With DFT-r2SCAN, we obtain for Li2AgNp3S8 [R3m] a NN Li–S separation of 2.55 Å, a NN Ag–S separation of 2.56 Å and a NN Np–S separation of 2.65 Å.
Calculations on CsLaMgSe₃ [Cmcm] with r2SCAN+rVV10 yield a NN Mg–Se separation of 2.54 Å, a NN La–Se separation of 3.01 Å and a NN Cs–Se separation of 3.66 Å.
Calculations on Pr₃Pt₂ [R3̄] with DFT-r2SCAN yield a NN Pr–Pt separation of 2.98 Å.
With DFT-r2SCAN, we obtain for Li₆H₄O [Cmcm] a NN Li–O separation of 1.86 Å and a NN Li–H separation of 1.87 Å.
Calculations on YFe₂I₈ [C2/m] with r2SCAN+U+rVV10 yield a NN Fe–I separation of 2.60 Å and a NN Y–I separation of 2.92 Å.
With r2SCAN+rVV10, we obtain for Zn2ICl3 [Pmm2] a NN Zn–Cl separation of 2.28 Å and a NN Zn–I separation of 2.58 Å.
With DFT-r2SCAN, we obtain for Mg₂PdPt [Fm3̄m] a NN Mg–Pd separation of 2.72 Å and a NN Mg–Pt separation of 2.72 Å.
Calculations on C₁₇H₁₉NO₂ [P1̄] with r2SCAN+rVV10 yield a NN C–H separation of 1.08 Å, a NN C–N separation of 1.28 Å, a NN C–O separation of 1.35 Å and a nearest-neighbour spacing d(C–C) of 1.38 Å.
Calculations on Ta₈Al [I4/mmm] with DFT-r2SCAN yield a NN Ta–Al separation of 2.84 Å and a nearest-neighbour spacing d(Ta–Ta) of 2.84 Å.
Calculations on Ni₂ScTe₃ [P2₁/m] with r2SCAN+rVV10 yield a NN Ni–Te separation of 2.50 Å and a NN Ni–Sc separation of 2.74 Å.
With DFT-r2SCAN, we obtain for InGa₂SnS₆ [C2/c] a NN Ga–S separation of 2.26 Å, a NN In–S separation of 2.58 Å and a NN Sn–S separation of 2.61 Å.
Calculations on SrPd₂As₂ [I4/mmm] with DFT-r2SCAN yield a NN Pd–As separation of 2.54 Å and a NN Sr–Pd separation of 3.28 Å.
Calculations on NdRu₄P₁₂ skutterudite with DFT-r2SCAN yield a nearest-neighbour spacing d(P–P) of 2.30 Å, a NN Ru–P separation of 2.36 Å and a NN Nd–P separation of 3.11 Å.
Calculations on Rb2InTiCl6 [P21/c] with r2SCAN+U+rVV10 yield a NN Ti–Cl separation of 2.43 Å, a NN In–Cl separation of 3.01 Å and a NN Rb–Cl separation of 3.25 Å.
Calculations on Zn₃P₆N₁₂Cl [R3m] with DFT-r2SCAN yield a NN P–N separation of 1.59 Å, a NN Zn–N separation of 1.98 Å and a NN Zn–Cl separation of 2.47 Å.
Calculations on La₂CuNiO₆ [P1̄] with r2SCAN+U yield a NN Ni–O separation of 1.90 Å, a NN Cu–O separation of 1.94 Å and a NN La–O separation of 2.42 Å.
Calculations on Ti₂NbPt₉ [P4/mmm] with DFT-r2SCAN yield a NN Ti–Pt separation of 2.76 Å, a NN Nb–Pt separation of 2.78 Å and a nearest-neighbour spacing d(Pt–Pt) of 2.78 Å.
Calculations on SmCr₂Si₂ [I4/mmm] with DFT-r2SCAN yield a nearest-neighbour spacing d(Si–Si) of 2.41 Å, a NN Cr–Si separation of 2.50 Å and a NN Sm–Si separation of 3.10 Å.
Calculations on Ti₅WZn₂ [I4/mmm] with DFT-r2SCAN yield a nearest-neighbour spacing d(Ti–Ti) of 2.75 Å, a NN Ti–W separation of 2.75 Å and a NN Ti–Zn separation of 2.76 Å.
Calculations on C₁₇H₁₆ClN₃O₂ [P1̄] with r2SCAN+rVV10 yield a NN C–Cl separation of 1.74 Å.
With r2SCAN+rVV10, we obtain for Rb₃LiPu₂S₆ [C2/m] a NN Pu–S separation of 2.70 Å, a NN Li–S separation of 2.79 Å and a NN Rb–S separation of 3.26 Å.
With DFT-r2SCAN, we obtain for PbY₂CdO₆ [R3] a NN Pb–O separation of 2.15 Å, a NN Y–O separation of 2.22 Å and a NN Cd–O separation of 2.24 Å.
Calculations on Cu₂InAlSeS₃ [P1] with DFT-r2SCAN yield a NN Al–S separation of 2.27 Å, a NN Cu–S separation of 2.29 Å, a NN Al–Se separation of 2.39 Å and a NN In–S separation of 2.48 Å.
With r2SCAN+rVV10, we obtain for C₂₈H₃₂B₂N₈O₂S₄U [P1̄] a NN H–C separation of 1.08 Å, a NN H–B separation of 1.20 Å, a NN N–C separation of 1.35 Å, a nearest-neighbour spacing d(C–C) of 1.36 Å, a NN C–S separation of 1.72 Å and a NN U–O separation of 1.79 Å.